Simulation summary

According to EAM (force field), Ag2Cu3 (I4/mmm) (remark: without LO-TO splitting) has a highest phonon wavenumber at q = 0 (without LO–TO splitting) of 223 cm-1.

At the HSE06 level, Hf2IrAl8 (P4/mmm) shows a N(E) within ~0.4 eV of E$_{F}$ of 0.302 states/eV per atom.

At the MACE-MPA-0 (machine-learned potential) level, GeSe$_{2}$ (P4$_{1}$2$_{1}$2, #92) shows an E$_{f}$ of -0.2 eV per atom. In experiments on GeSe2 (phase not stated), the formation enthalpy is -93.2 kJ/mol (single crystal, 298.15 K, mean of two discrepant calorimetric methods, uncertainty 12 kJ/mol, fluorine combustion).

At the rVV10 level, Sn$_{2}$WMoS$_{8}$ (P-6m2, #187) shows an E$_{f}$ of -0.5 eV per atom.

According to WC, the LaCo$_{2}$As$_{2}$ (101) surface (I4/mmm, #139) (d$_{slab}$ = 7.5 Å) has a net spin moment of 0.0 μ_B/atom.

At the LAK level, germanium on the arsenic site in K$_{3}$Ag$_{3}$As$_{2}$ (R-3m, #166) (1/8 substitution) shows a total spin magnetic moment of the cell of 1 μ_B and a max. atomic spin moment m$_{s}$ of 0.229 μ_B.

According to r2SCAN+rVV10, the FeNi$_{2}$ (110) surface (I4/mmm, #139) (d$_{slab}$ = 5.2 Å) has a N(E) within ~0.2 eV of E$_{F}$ of 0.940 states/eV per atom, a spin polarization near E$_{F}$ of -72.01 % and a max. atomic spin moment m$_{s}$ of 3.213 μ_B.

At the SOGGA level, a neutral missing cobalt atom in MnFeCoPd (P4mm, #99) (cell size N$_{atoms}$ = 32) shows a N(E) within ~0.4 eV of E$_{F}$ of 1.228 states/eV per atom, a spin polarization near E$_{F}$ of 11.04 %, a total spin magnetic moment of the cell of 54.71 μ_B and a max. atomic spin moment m$_{s}$ of 2.938 μ_B.

At the r2SCAN level, TiNbIr$_{2}$Co$_{2}$ (Amm2, #38) shows a ρ of 13.26 g/cm3, an average nearest-neighbour interatomic distance of 2.487 angstrom, a Nb–neighbour distance averaged over the 11 closest atoms of 2.649 angstrom and a Ti–neighbour distance averaged over the 11 closest atoms of 2.642 angstrom.

At the r2SCAN+SOC level, a neutral missing silver atom (next to 7 Ag, 2 Au and 2 Sn) in Au$_{3}$Ag$_{7}$Sn (P3m1, #156) (cell size N$_{atoms}$ = 33) shows a N(E) within ~0.4 eV of E$_{F}$ of 0.282 states/eV per atom.

At the mTASK level, the In$_{2}$SnTeO$_{8}$ (100) surface (Cmmm, #65) (d$_{slab}$ = 10.0 Å) shows a vacuum work function of 7.0 eV.

At the r2SCAN level, Fe$_{3}$Pd$_{3}$PtNi$_{2}$ (Cm, #8) shows a ρ of 11.13 g/cm3, an average nearest-neighbour interatomic distance of 2.575 angstrom, a unit-cell edge length a of 8.290 angstrom, a unit-cell parameter b of 3.820 angstrom, a unit cell dimension c of 7.885 angstrom and an angle between the a and c axes of the conventional cell of 107.2 °.

At the vdW-DF3-opt1 level, a neutral missing nitrogen atom in Sr$_{2}$PtAuN (P4/mmm, #123) (cell size N$_{atoms}$ = 30) shows a N(E) within ~0.4 eV of E$_{F}$ of 0.479 states/eV per atom.

At the PBEsol level, Li$_{6}$Nb$_{2}$PO$_{6}$ (P1, #1) (distant pair) (remark: doubtful: the reference from which the result counts may be unsound) shows an E(pair) − E(isolated defects) of -0.018 eV.

At the r2SCAN level, Ga2Ti2O7 (P21/c) (remark: doubtful) shows an electron effective mass m* of 3.11 m_e.

According to r2SCAN, Sc6Sn2Ge (P31m) has a N(E) within ~0.4 eV of E$_{F}$ of 1.164 states/eV per atom.

At the r2SCAN level, germanium on the phosphorus site in H$_{2}$MnPCO$_{6}$ (C2/m, #12) (1/4 substitution) shows a unit-cell edge length a of 5.956 angstrom, a unit-cell parameter b of 14.80 angstrom, a unit cell dimension c of 5.580 angstrom, an average distance from the impurity site to the 4 nearest atoms of 1.752 angstrom and a volume change per atom of -0.808 %.

According to MS1, tungsten on the indium site in Nb$_{3}$In (Pm-3n, #223) (1/8 substitution) (remark: doubtful: it includes the strain energy of another functional's geometry) has a substitution energy E$_{sub}$ of -0.4 eV.

According to r2SCAN+D3(BJ), a neutral aluminum interstitial in Ga$_{6}$AlPAs$_{6}$ (R3m, #160) (42-atom host supercell, chemical potentials taken from the elemental phases) has a defect formation energy of 3.9 eV.

At the mBEEF level, cobalt on the copper site in BaCu$_{2}$O$_{2}$ (I4$_{1}$/amd, #141) (1/12 substitution) shows a calculated maximum bandgap in the neighbourhood of the Fermi energy of 1.270 eV and a calculated ε(lowest unoccupied) − ε(highest occupied) of 1.270 eV.

At the r2SCAN+SOC level, the Sc$_{6}$GeS$_{5}$ (010) surface (C2/m, #12) (d$_{slab}$ = 11.0 Å) shows a calculated band-gap energy of 0.0 eV.

According to PBEsol, the Sc$_{3}$Ir$_{2}$Ni (101) surface (P4/mmm, #123) (d$_{slab}$ = 6.0 Å) has a vacuum work function of 3.6 eV.

According to PBEsol, InAlTe$_{3}$ (P2$_{1}$/c, #14) (remark: without LO-TO splitting) has a highest phonon wavenumber at q = 0 (without LO–TO splitting) of 333 cm-1.

At the HSE06 level, Ta6Nb5 (C2/m) shows a N(E) within ~0.4 eV of E$_{F}$ of 1.109 states/eV per atom.

At the PBEsol level, indium on the silicon site (4-fold site) in SnSi$_{3}$CGe$_{3}$ (Amm2, #38) (1/12 substitution) shows a substitution energy E$_{sub}$ of -0.7 eV.

According to MS-B86bl, a neutral missing nickel atom in CaNiSi$_{3}$ (I4mm, #107) (25-atom host supercell, chemical potentials taken from the elemental phases) (remark: doubtful: it includes the strain energy of another functional's geometry) has a defect formation energy of 2.5 eV.

At the PBEsol+DMFT level, a neutral F interstitial in LuCu2O4 (I41/a) (28-atom cell) shows a long-time d-shell moment in the paramagnet (maximum over sites) of 0.382 μ_B and a largest instantaneous d-shell moment m$_{inst}$ of 0.867 μ_B.

At the HSE06 level, the (010) surface of Ga2S2Te (Cc) (13.9 Å film) shows a calculated band-gap energy of 1.8 eV.

At the HSE12s level, the ordered Si$_{0.5}$Sn$_{0.5}$ (001) surface (Fmmm, #69) (H-terminated 5.5 Å slab) (remark: doubtful: this k-mesh is coarse for a metal) shows a CBM depth below vacuum of 3.8 eV.

According to r2SCAN+SOC, the (110) surface of PdAuSn (I4mm) (15.0 Å film) has a N(E) within ~0.2 eV of E$_{F}$ of 0.321 states/eV per atom.

At the r2SCAN level, Co2Ni3 (I4/mmm) shows a N(E) within ~0.2 eV of E$_{F}$ of 0.788 states/eV per atom, a spin polarization near E$_{F}$ of -63.77 % and a max. atomic spin moment m$_{s}$ of 1.913 μ_B.

According to r2SCAN, a neutral Pt-on-Al antisite in MgPt2Al (P4/mmm) (32-atom cell) has a N(E) within ~0.4 eV of E$_{F}$ of 0.246 states/eV per atom.